* AlC$_3$SiTi$_5$ (No. 160): SevenNet-l3i5 (machine-learned potential) bulk modulus 160 GPa
* Al$_2$AsSb (No. 160): PET-OMat-S (machine-learned potential) bulk modulus 57 GPa
* C$_4$Nb$_2$TaTi (No. 10): PET-MAD-S 1.6 (machine-learned potential) bulk modulus 237 GPa
* PTe$_3$Y$_4$ (No. 221): PBE bulk modulus 67 GPa
* Ge$_7$Si$_4$Sn (No. 156): GFN1-xTB (tight binding) bulk modulus 70 GPa
* Ti4GeC3 (P-43m): GFN1-xTB (tight binding) bulk modulus 107 GPa
* Hf$_3$N$_7$TiZr$_3$ (No. 107): PET-MAD-S 1.6 (machine-learned potential) bulk modulus 223 GPa
* Fe3PtNi2 (C2/m): EAM (force field) bulk modulus 162 GPa
* HgLi$_4$Rh$_2$Si (No. 160): PET-OMAD-S (machine-learned potential) bulk modulus 89 GPa
* ClCu$_6$HS$_2$ (No. 5): PET-OMat-S (machine-learned potential) bulk modulus 82 GPa
* AsRuSb (No. 31): PBE bulk modulus 132 GPa
* CdO$_4$Zn$_3$ (No. 8): MACE-MPA-0 (machine-learned potential) bulk modulus 114 GPa